Computed values

Compound, Symmetry, Case, Theory, Remark, Result
ScYAs₂O₈, I4̄m2, "neutral As monovacancy (V_{As}) (site 1 of 2), relative to the pure elements, supercell of 36 atoms", PET-OMat-S (machine-learned potential), -, formation energy 11.84 eV
Pt₅Rh₄, I4/mmm, -, r2SCAN, -, DOS near E_F (about ±0.2 eV) 1.757 states/eV per atom
SnPbSe₂, P4/nmm, "(100)-oriented surface, 6.5-Å-thick slab", r2SCAN, -, "calculated direct gap E_g,dir 1.159 eV"
IrRh2Co4, C2/m, "Pd substituting for Rh, 1 in 10", PBEsol, -, DOS near E_F (about ±0.4 eV) 1.401 states/eV per atom; near-E_F spin polarization -19.11 %; net magnetic moment of the simulation cell (spin only) 36.27 μ_B; largest on-site spin moment 1.743 μ_B
Mg3HgTe4, P-43m, -, WC, -, longitudinal sound velocity v_l (polycrystalline) 3.354 km/s; transverse wave speed c_T in a polycrystalline solid 1.538 km/s; Debye temperature derived from elastic moduli 159.0 K
SnNi₂Sb, Pbcm, "(010)-oriented surface, 10.2-Å-thick slab", PBEsol, -, calculated band gap 0.00 eV
GaIr₂CaSi, -, "slab cut parallel to the (100) plane, thickness ≈ 8 Å, indices referred to the ordered cell, La substituted for the outermost Ca", HSE06, -, electron work function 3.93 eV
TiCo3, P63/mmc, "(0001) surface, 18.5 Å film", r2SCAN, doubtful, DOS near E_F (about ±0.2 eV) 0.782 states/eV per atom; near-E_F spin polarization -75.52 %; largest on-site spin moment 1.581 μ_B